Simulation summary

* W on the Si site at the (114)[1-10] symmetric tilt grain boundary in C11b MoSi2, 0.81 nm² per solute atom: GGA-PBEsol (remark: not checked against measurements) segregation energy from a substitutional site in bulk MoSi2 (negative if bound) (most stable site) -2.80 eV